First-principles data

Compound	System	Theory	Longest Mo–P bond in the adsorbed species [angstrom]	Longest F–P bond in the adsorbed species [angstrom]
Mo(PF3)6 adsorbed on Mo(110) precovered with 1.7 PF3 per nm²	1.75 nm² cell	rev-vdW-DF2	2.38	1.59